ordered Zr0.5Hf0.5O2 (Pnc2) | SevenNet-0 (machine-learned potential) | formation energy from the elements: -3.47 eV/atom